[optB88-vdW] Pt5AlSi (space group P4/mmm, No. 123): formation energy = -0.63 eV/atom
[HSE] Y2RuNiZn (space group Imm2, No. 44): bulk modulus = 100 GPa
[PBEsol+SOC] Mn7Al2 (space group P-3m1, No. 164) (remark: doubtful): magnetic moment = 0.26 μB/atom
[r²SCAN] TiPH (space group F-43m, No. 216) (remark: without LO-TO splitting): highest zone-center phonon = 410 cm-1
[GGA-PBEsol] Zr3NbSi4 (space group Pm, No. 6): resistivity at 300 K = 30.9 μΩ cm
[PET-OMat-S (machine-learned potential)] Ti4Pt (space group R-3m, No. 166): bulk modulus = 128 GPa
[GGA-PBEsol] BaPdTe (space group I41md, No. 109): calculated band gap = 0.34 eV
[r2SCAN+rVV10] ordered MoS0.75Se0.25Te (space group P3m1, No. 156), +0.8% biaxial strain in the (0001) plane: energy relative to the unstrained cell = 1.776 meV/atom, mean in-plane stress, positive in tension = 1.567 GPa